{"compound": "Zr3Rh2Ir", "space_group": "Cmmm", "method": "r2SCAN meta-GGA", "principal component of the electric field gradient at the rhodium site [×10²¹ V/m²]": 1.21, "Rh-site field-gradient asymmetry parameter": 0.30}
{"compound": "BiCu3S4", "space_group": "Pmn21", "method": "r2SCAN meta-GGA", "principal component of the electric field gradient at the bismuth site [×10²¹ V/m²]": 2.06, "Bi-site field-gradient asymmetry parameter": 0.66, "magnitude of CQ(Bi) [MHz]": 21.0, "highest nuclear quadrupole resonance frequency of bismuth [MHz]": 3.38}